First-principles data

| Crystal | Symmetry | Functional | Remark | Result | measured |
|---|---|---|---|---|---|
| ordered Sn2.5Ge0.5C2 | #44 | PET-OMat-S (machine-learned potential) | - | arithmetic mean of the Voigt and Reuss shear moduli 61.20 GPa; VRH-averaged elastic modulus E 150.4 GPa; Poisson's ratio from the Hill-averaged bulk and shear moduli 0.229; empirically predicted hardness HV 9.241 GPa; polycrystalline longitudinal sound velocity 5.217 km s⁻¹; speed of sound (shear waves, polycrystal) 3.092 km s⁻¹ | - |
| Fe3Co2Ni | #123 | MEAM (force field) | - | arithmetic mean of the Voigt and Reuss shear moduli 65.76 GPa; VRH-averaged elastic modulus E 177.9 GPa; C11 228.4 GPa; C12 187.8 GPa; C13 189.7 GPa; C33 222.2 GPa | - |
| Sr2ScNbO6 | #38 | PBEsol | - | arithmetic mean of the Voigt and Reuss shear moduli 69.13 GPa; VRH-averaged elastic modulus E 178.1 GPa; Poisson's ratio from the Hill-averaged bulk and shear moduli 0.288; polycrystalline longitudinal sound velocity 6.733 km s⁻¹; speed of sound (shear waves, polycrystal) 3.673 km s⁻¹ | - |
| AgPdMn2As2 | #115 | SevenNet-l3i5 (machine-learned potential) | not the ground state | arithmetic mean of the Voigt and Reuss shear moduli 11.61 GPa; VRH-averaged elastic modulus E 33.37 GPa; C11 117.3 GPa; C12 114.5 GPa; C13 59.32 GPa; C33 113.4 GPa | - |
| TiSiO4 | #20 | SevenNet-0 (machine-learned potential) | - | arithmetic mean of the Voigt and Reuss shear moduli 22.09 GPa; VRH-averaged elastic modulus E 44.25 GPa; Poisson's ratio from the Hill-averaged bulk and shear moduli 0.002; polycrystalline longitudinal sound velocity 4.717 km s⁻¹; speed of sound (shear waves, polycrystal) 3.333 km s⁻¹; ΘD (elastic) 399.9 K | - |
| AlPb2TaO6 | #225 | SevenNet-0 (machine-learned potential) | - | arithmetic mean of the Voigt and Reuss shear moduli 81.31 GPa; VRH-averaged elastic modulus E 211.2 GPa; C11 258.4 GPa; C12 133.4 GPa; C44 96.99 GPa; Poisson's ratio from the Hill-averaged bulk and shear moduli 0.299 | - |
| ordered Sn0.5Ge0.25Si0.25 | #115 | GFN1-xTB (tight binding) | - | arithmetic mean of the Voigt and Reuss shear moduli 15.84 GPa; VRH-averaged elastic modulus E 43.99 GPa; C11 82.78 GPa; C12 60.32 GPa; C13 55.31 GPa; C33 84.05 GPa | - |
| Ti2N2O | #36 | r2SCAN | - | arithmetic mean of the Voigt and Reuss shear moduli 31.01 GPa; VRH-averaged elastic modulus E 83.98 GPa; Poisson's ratio from the Hill-averaged bulk and shear moduli 0.354; polycrystalline longitudinal sound velocity 6.954 km s⁻¹; speed of sound (shear waves, polycrystal) 3.306 km s⁻¹ | - |
| Fe2Co3Ni | #156 | MACE-MPA-0 (machine-learned potential) | - | arithmetic mean of the Voigt and Reuss shear moduli 54.12 GPa; VRH-averaged elastic modulus E 145.8 GPa; C11 275.4 GPa; C12 107.0 GPa; C13 83.86 GPa; C33 327.5 GPa | - |
| Fe7Pt8Pd | #65 | SevenNet-0 (machine-learned potential) | - | arithmetic mean of the Voigt and Reuss shear moduli 53.39 GPa; VRH-averaged elastic modulus E 144.9 GPa; Poisson's ratio from the Hill-averaged bulk and shear moduli 0.357; polycrystalline longitudinal sound velocity 3.971 km s⁻¹; speed of sound (shear waves, polycrystal) 1.873 km s⁻¹; ΘD (elastic) 260.1 K | - |
| Al4As2NSb | Pm | PET-OMat-S (machine-learned potential) | - | arithmetic mean of the Voigt and Reuss shear moduli 37.23 GPa; VRH-averaged elastic modulus E 94.90 GPa | - |
| Fe3Pt2Pd3 | #115 | PET-OMat-S (machine-learned potential) | - | arithmetic mean of the Voigt and Reuss shear moduli 62.29 GPa; VRH-averaged elastic modulus E 163.0 GPa; C11 189.0 GPa; C12 130.4 GPa; C13 109.7 GPa; C33 201.3 GPa | - |
| Ba2LaCu2VO8 | P4/mmm | MACE-MPA-0 (machine-learned potential) | - | arithmetic mean of the Voigt and Reuss shear moduli 55.27 GPa; VRH-averaged elastic modulus E 140.8 GPa; C11 223.1 GPa; C12 106.2 GPa; C13 56.91 GPa; C33 117.2 GPa | - |
| MgBe4SSe4 | #44 | PET-MAD-S 1.6 (machine-learned potential) | - | arithmetic mean of the Voigt and Reuss shear moduli 43.54 GPa; VRH-averaged elastic modulus E 108.8 GPa; Poisson's ratio from the Hill-averaged bulk and shear moduli 0.249; polycrystalline longitudinal sound velocity 5.921 km s⁻¹; speed of sound (shear waves, polycrystal) 3.421 km s⁻¹; ΘD (elastic) 429.7 K | - |
| ScAlO3 | #155 | PBE | - | arithmetic mean of the Voigt and Reuss shear moduli 100.3 GPa; VRH-averaged elastic modulus E 257.4 GPa; C11 357.9 GPa; C12 151.1 GPa; C13 116.5 GPa | ScAlO3 (perovskite, Pnma): shear modulus = 140 GPa (isotropic aggregate value) |
| Y3ScIn4B4N12 | #156 | PET-MAD-S 1.6 (machine-learned potential) | - | arithmetic mean of the Voigt and Reuss shear moduli 50.32 GPa; VRH-averaged elastic modulus E 126.8 GPa; C11 204.8 GPa; C12 70.22 GPa; C13 53.56 GPa; C33 93.80 GPa | - |